Dy2AuZn16 [R3m], (0001) surface by RPBE (remark: relaxed again to a volume 8% larger than its try's) -> ΔE_C (RPBE) 2.29 eV
AlMn$_5$(001) surface [P2/m], slab: large by RPBE (remark: relaxed again to a volume 11% smaller than its try's) -> ΔE_C (RPBE) 1.66 eV, ΔE_O (RPBE) -1.17 eV, carbon adsorption energy minus oxygen adsorption energy calculated with the RPBE functional 2.82 eV
AsHfV(001) surface [I4/mmm] by RPBE -> ΔE_C (RPBE) 3.32 eV
PrAgGa2 [R-3m], (01-12) surface by RPBE -> ΔE_C (RPBE) 2.49 eV